Simulation summary

* GeO5W [Pmma]: CHGNet 0.3.0 (machine-learned potential) arithmetic mean of the Voigt and Reuss shear moduli 83.87 GPa, E_Hill 222.2 GPa, VRH Poisson's ratio 0.325, vL (polycrystal) 6.790 km/s, transverse wave speed cT in a polycrystalline solid 3.459 km/s, Debye temperature from elastic constants 512.9 K
* CuAl2-type CrSb2 [I4/mcm], spins alternating (110) planes: DFT-PBE mass density 7.985 g/cm^3, average nearest-neighbor distance ⟨dNN⟩ 2.849 angstrom; vs experiment: CrSb2 (loellingite, Pnnm): density 7.24 g/cm³